## ScCo3B2 (#191), ε_biax = +1.5% in the (11-20) plane
PBE results
relative change in the (11-20) interplanar spacing: -0.984 %

## Ti3CN2 (#164), ε_biax = +1% in the (11-20) plane
PBE results
relative change in the (11-20) interplanar spacing: -0.555 %

## HgZnTe2 (R3m), +2.4% biaxial strain in the (11-20) plane
PBE results
relative change in the (11-20) interplanar spacing: -1.757 %

## wurtzite ZnO (#186), ε_biax = -1.5% in the (11-20) plane
PBE results
relative change in the (11-20) interplanar spacing: 1.660 %

## K2PtC2 (#164), ε_biax = +4.5% in the (11-20) plane
PBEsol results
relative change in the (11-20) interplanar spacing: -3.146 %

## CoPd (#156), ε_biax = +1% in the (11-20) plane
PBE results
relative change in the (11-20) interplanar spacing: -0.849 %

## NiAs-type MoN, ε_biax = +0.8% in the (11-20) plane
PBEsol results
relative change in the (11-20) interplanar spacing: -0.584 %

## Cd3SSeTe (#156), ε_biax = -2% in the (11-20) plane
PBEsol results
relative change in the (11-20) interplanar spacing: 2.115 %

## InGaAlN3 (P3m1), +1.5% biaxial strain in the (11-20) plane
PBE results
relative change in the (11-20) interplanar spacing: -0.747 %

## hexagonal YPdAl (#189), ε_biax = -2% in the (11-20) plane
PBE results
relative change in the (11-20) interplanar spacing: 2.338 %

## YCd2 (#191), ε_biax = +3% in the (11-20) plane
PBE results
relative change in the (11-20) interplanar spacing: -1.651 %

## siderite (FeCO3) (#167), ε_biax = -1% in the (11-20) plane
PBEsol results
relative change in the (11-20) interplanar spacing: 0.950 %

## 4H-Si (P63/mmc), +2% biaxial strain in the (11-20) plane
PBEsol results
relative change in the (11-20) interplanar spacing: -0.951 %

## HfRuP (P-62m), -3% biaxial strain in the (11-20) plane
PBEsol results
relative change in the (11-20) interplanar spacing: 2.897 %

## HfMoN2 (#187), ε_biax = +1% in the (11-20) plane
PBEsol results
relative change in the (11-20) interplanar spacing: -0.882 %

## trigonal Se (#154), ε_biax = +2.4% in the (11-20) plane
PBE+D3(BJ) results
relative change in the (11-20) interplanar spacing: -2.212 %

## ordered AlAs0.5Sb0.5 (#160), ε_biax = +2% in the (11-20) plane
PBE results
relative change in the (11-20) interplanar spacing: -1.060 %

## wurtzite CdO, ε_biax = -2% in the (11-20) plane
PBEsol results
relative change in the (11-20) interplanar spacing: 2.861 %

## TaN (#194), ε_biax = -1% in the (11-20) plane
r²SCAN results
relative change in the (11-20) interplanar spacing: 0.655 %

## Sr3ZrTi2O9 (#164), ε_biax = +1.5% in the (11-20) plane
PBEsol results
relative change in the (11-20) interplanar spacing: -1.029 %

## ordered ZnSe0.5Te0.5 (#156), ε_biax = -0.75% in the (11-20) plane
PBE results
relative change in the (11-20) interplanar spacing: 0.589 %

## CdS (#194), ε_biax = +1% in the (11-20) plane
PBE results
relative change in the (11-20) interplanar spacing: -1.083 %

## Hf2TiSe6 (P-3m1), +0.8% biaxial strain in the (11-20) plane
PBE+D3(BJ) results
relative change in the (11-20) interplanar spacing: -0.219 %

## YZn3PAs2 (#187), ε_biax = +1.5% in the (11-20) plane
LDA results
relative change in the (11-20) interplanar spacing: -1.329 %

## AgInTe2 (R3m), +0.8% biaxial strain in the (11-20) plane
PBE results
relative change in the (11-20) interplanar spacing: -0.817 %

## ordered MgS0.5Te0.5 (#156), ε_biax = -2.4% in the (11-20) plane
PBE results
relative change in the (11-20) interplanar spacing: 2.572 %

## ordered Mg0.375Zn0.625O (#156), ε_biax = +2% in the (11-20) plane
PBEsol results
relative change in the (11-20) interplanar spacing: -2.016 %

## InBNSb (#156), ε_biax = +0.75% in the (11-20) plane
PBEsol results
relative change in the (11-20) interplanar spacing: -0.430 %

## NiPt (P3m1), +1.6% biaxial strain in the (11-20) plane
PBE results
relative change in the (11-20) interplanar spacing: -1.153 %

## wurtzite InSb (#186), ε_biax = +2% in the (11-20) plane
PBE results
relative change in the (11-20) interplanar spacing: -1.269 %

## Ru3Ir (#164), ε_biax = -2% in the (11-20) plane
r²SCAN results
relative change in the (11-20) interplanar spacing: 1.426 %

## Al2CS (#156), ε_biax = -1.6% in the (11-20) plane
PBEsol results
relative change in the (11-20) interplanar spacing: 0.823 %